Ge_Y-O_i in cubic Y2O3 (charge 0, spin 1/2, on the Y site with 6 O at a mean 2.28 Å, about C1 symmetry, nucleus: Y with 7 O at 2.17 to 3.03 Å, 2.17 Å from the atom with the most spin) was studied in hybrid DFT (HSE06) (remark: this charge is never the stable one; the isotropic part lacks core polarization), where its A_iso(⁸⁹Y) equals 4.39 MHz and its ⁸⁹Y uniaxial hyperfine constant (A∥ − a_iso)/2 equals -0.33 MHz.